Simulation summary

Crystal  Space group  Case  Theory  Result
GeO₄Si  Cmmm  point defect H_O (next to 1 Ge and 2 Si), substituted fraction x = 1/16  r²SCAN  cell parameter a 6.028 Å; b 6.154 Å; c lattice constant 2.811 Å; average distance from the dopant site to its 3 nearest neighbors 1.916 Å; volume change per atom 1.878 %
Bi₂Hf₃MnSc₃  P6̄2m  -  GGA-PBEsol  cell parameter a 7.726 Å; c lattice constant 3.793 Å
Ge5Si  C2/m  -  r²SCAN  cell parameter a 13.19 Å; b 3.984 Å; c lattice constant 11.25 Å
O₄Sn₂Ti  P4₂/mbc  point defect Ge_Sn, substituted fraction x = 1/8  HSE  cell parameter a 8.492 Å; c lattice constant 5.897 Å; average distance from the dopant site to its 3 nearest neighbors 1.946 Å; volume change per atom -1.418 %
O₆PrSbSr₂  P2₁/c  point defect Rb_Sr, 25% Rb doping  GGA-PBEsol  cell parameter a 5.887 Å; b 5.929 Å; c lattice constant 10.18 Å; average distance from the dopant site to its 8 nearest neighbors 2.921 Å; volume change per atom -0.171 %
C₅Si₃TiW  P3m1  point defect N_C (next to 1 Si and 3 Ti), substituted fraction x = 1/20  r²SCAN  cell parameter a 3.121 Å; c lattice constant 13.45 Å; average distance from the dopant site to its 4 nearest neighbors 1.936 Å; volume change per atom -0.631 %
Ga₅Ge  Cmmm  -  r²SCAN  cell parameter a 4.783 Å; b 11.77 Å; c lattice constant 3.871 Å; mass density 6.422 g/cm3; average nearest-neighbor distance 2.753 Å; shortest interatomic distance 2.750 Å
CsRbHCl  R3m  -  HSE  cell parameter a 4.627 Å; c lattice constant 22.91 Å; mass density 2.990 g/cm3; average nearest-neighbor distance 3.211 Å; shortest interatomic distance 3.151 Å
Nb₃Ti  Fm3̄m  point defect Sc_Ti, substituted fraction x = 1/8  r²SCAN  cell parameter a 6.591 Å; average distance from the dopant site to its 8 nearest neighbors 2.921 Å; volume change per atom 0.898 %
enargite-type Cu₃PS₄  -  point defect Mn_Cu (site 1 of 2), substituted fraction x = 1/12  r²SCAN  cell parameter a 7.285 Å; b 6.306 Å; c lattice constant 6.052 Å; average distance from the dopant site to its 4 nearest neighbors 2.357 Å; volume change per atom 1.375 %
Ir5InAl4  P4/mmm  -  r²SCAN  cell parameter a 2.982 Å; c lattice constant 15.86 Å; mass density 13.93 g/cm3; average nearest-neighbor distance 2.591 Å; shortest interatomic distance 2.541 Å
Mg2NiO4  Cmmm  -  r²SCAN  cell parameter a 5.901 Å; b 8.222 Å; c lattice constant 2.871 Å; mass density 4.085 g/cm3; average nearest-neighbor distance 1.937 Å; mean separation ⟨d⟩ between oxygen and its 4 closest neighbors 2.000 Å